Nb3Al2 intermetallic (P4/mbm), element: Al, hole: whole by r2SCAN, with a whole hole → position of the first maximum in the first derivative of the full-core-hole Al K-edge XAS spectrum 1557.8 eV, position of the lowest-energy peak in the aluminum K-edge X-ray absorption spectrum calculated with a full 1s core hole 1565.7 eV, X-ray absorption cross section at the first maximum of the aluminum K edge in the full-core-hole approximation 0.171 Mb, energy of the strongest Al K-edge peak (full core hole) 1565.7 eV